| formula | case | theory | remark | d_min(W–W) [Å] | maximum bond distance r_max(W–W) [Å] | tungsten–nitrogen bond distance to the adsorbate [Å] |
|---|---|---|---|---|---|---|
| uncovered (110) face of tungsten | surface W atom (bonded to 10 W, and to N of the adsorbate; 0.1 Å above the adsorbate-free surface's top heavy atom) beside intact adsorbed NF3, coverage 0.88 per nm² | r2SCAN+rVV10 | at best metastable, as a reacted form is lower | 2.74 | 3.17 | 2.31 |